DFT results

At the r2SCAN+rVV10 level, Cl/Al(111) with 4.8 Cl atoms nm⁻² adsorbed on the originally clean surface (lateral cell area of 0.83 nm²) (remark: a rebuilt layer, which a real surface needn't reach) shows an average Bader partial charge on added Cl with 1-fold Al coordination and at least one bonded Al more than 0.6 Å above it of -0.86 e and an average bond distance r(Cl–Al) for added Cl located more than 0.6 Å below the topmost of its 1 bonded Al of 2.172 Å.

At the r2SCAN+rVV10 level, TiO2:Y,Li (rutile, 1 Y_Ti + 1 Li_i in 8 f.u.) (space group P1, fully optimized lattice, most stable atomic arrangement found) (remark: not checked against measurements) shows an average distance from Ti to its bonded neighbors of 1.927 Å, a minimum Ti bond distance d_min of 1.782 Å, an effective co-ordination number of titanium of 5.2, a maximum deviation of titanium from its ideal crystallographic position of 0.40 Å, an average distance from Y to its bonded neighbors of 2.225 Å and a minimum Y bond distance d_min of 2.193 Å.

At the rev-vdW-DF2//r2SCAN+rVV10 level, the reaction O-H* + Ru(EtCp)(dmpd) → O-Ru(EtCp)* + Hdmpd (Ru(EtCp)(dmpd) = (2,4-dimethylpentadienyl)(ethylcyclopentadienyl)ruthenium) at a full inhibitor layer of (dimethylamino)trimethylsilane (bound by SiMe3(NMe2) + H* → SiC3H9* + C2H7N; 2.8 per nm²) on amorphous SiO2 surface bearing 4.1 OH groups per nm² (lateral cell area: 1.45 nm²) (remark: not checked against measurements; one patch of a glass that a learned potential made; the slab has a lower form) shows a ΔE, separated reactants → adsorbed products of 1.84 eV and a reaction energy including product desorption, relative to the separated reactants of 1.57 eV.

According to HSE06 hybrid DFT, a Ge dangling bond (backed by two Ge and one O) with added Cl near the interface of HfO2 on Ge(001) (0.3 Å into the Ge from interface 2, the lower (001) face of Ge against HfO2) (remark: one site in one model; shallow levels aren't counted; a lower structure may be missing) has a Fermi-level-independent charge state within the band gap of Ge of 0.00 e.

At the r2SCAN on HSE06 geometries level, As on Si's site next to a vacancy of Si in 4H-SiC (P63mc) (4H polytype, charge -2, spin 1/2, on the quasi-cubic site of Si and the quasi-cubic site of Si, about C1 symmetry, nucleus: C with 4 Si at 1.87 to 1.91 Å, 2.92 Å from the atom with the most spin) shows a Voronoi atomic spin population ρ of 0.032 electrons.

At the RPBE on r2SCAN geometries level, Ag migration by the interstitial mechanism in MoSi2 (I4/mmm) (remark: not checked against measurements; may not be converged with the cell's size) shows a highest saddle-point energy along the Ag diffusion path relative to bulk Ag of 8.78 eV.

According to rev-vdW-DF2, the reaction COOH* → CO* + OH* on Al/Rh-terminated RhAl(110) (remark: this method missed its lab check; the saddle is mainly another motion than the bond's breaking) has an E_a from the adsorbed reactant of 0.56 eV.

According to BEEF-vdW on rescaled rev-vdW-DF2 geometries, Br substituting for one Si atom in the top layer of the Ni/Si-terminated NiSi(111) surface (unit cell with b < a < c) (remark: the same calculation in rev-vdW-DF2 missed its lab check on pure metals; metastable, as the impurity lies lower away from the site) has an energy to replace one silicon atom with bromine, referred to gaseous HBr less half a molecule of H2 and to solid silicon of -0.06 eV and a ΔE_seg (this site minus the equivalent site at 4.9 Å depth) of -3.33 eV.

According to ωB97M-V//ωB97X-D3(BJ), the reaction CF3CH2CHF2(g) → CHF2CHCF3(g) + H(g) (parent molecule: 1,1,1,3,3-pentafluoropropane) (remark: not checked against measurements) has a bond dissociation energy (BDE) at 0 K of 4.44 eV.

At the DFT (PBEsol) level, ZrO2 in the tetragonal P42/nmc structure with Dy replacing 6.25% of the cations, charge-balanced by vacancies on 1.56% of the O sites (stress-free, Zr30Dy2O63 SQS supercell, one configuration) (remark: the same calculation in r2SCAN+rVV10 missed its lab check) shows an energy relative to the polar orthorhombic Pca2_1 phase of -2.6 meV per formula unit.

At the optB88-vdW//rev-vdW-DF2 level, the splitting of adsorbed (CH3)2NNH2 into adsorbed CH3N(CH3)NH and one hydrogen adatom on the nitrogen-terminated (10-11) plane of epsilon-phase TaN (remark: not checked against measurements) shows a reaction energy relative to isolated adsorbed species, without coadsorbate interactions of -1.44 eV.

At the r2SCAN-D4//ωB97X-D3(BJ) level, the gas-phase reaction MoOCl4 + HOSiH2OSiH2OH → MoO(OSiH2OSiH2OH)Cl3 + HCl (second reactant: a molecular model of a pair of neighbouring silanols; surface modeled: silica) (remark: not checked against measurements; a proton relay through the neighboring OH wasn't searched, and can be far lower) shows a ΔH‡ (298 K, singlet path, vs. separated reactants) of -8.4 kJ mol⁻¹.